DFT results

an N vacancy near the interface of SiO2 on Si3N4, 1.8 Å into the amorphous Si3N4 from interface 1, at a site bonded to 3 Si by HSE06 (remark: one site in one model; a metastable level; the defect moves or rebonds away from this site; this method missed its lab check; includes rebonding) => vertical charge transition level above the VBM of amorphous Si3N4 (charge 0 → -1) 4.29 eV, relaxation energy after the vertical transition from charge 0 to -1 1.95 eV, vertical charge transition level above the VBM of amorphous Si3N4 (charge -1 → 0) 1.04 eV, relaxation energy after the vertical transition from charge -1 to 0 1.30 eV, ΔQ (0/-1) 16.7 amu^½ Å